Calculated properties

compound, space group, method, result
Ba2In4NiRh, Amm2, DFT-r2SCAN, nearest neighbours (Ni–In) 2.69 Å; nearest neighbours (Rh–In) 2.79 Å; nearest neighbours (Ba–Rh) 3.07 Å; nearest neighbours (Ba–Ni) 3.11 Å
CmSb5O12, R-3m, DFT-r2SCAN, nearest neighbours (Sb–O) 1.98 Å; nearest neighbours (Cm–O) 2.66 Å
CoFe4V, P4/mmm, DFT-r2SCAN, nearest neighbours (Fe–Co) 2.46 Å; nearest neighbours (Fe–Fe) 2.50 Å; nearest neighbours (V–Fe) 2.50 Å
Cs8Sb2Se, Immm, r2SCAN+rVV10, nearest neighbours (Cs–Se) 3.54 Å; nearest neighbours (Cs–Cs) 3.80 Å; nearest neighbours (Cs–Sb) 3.86 Å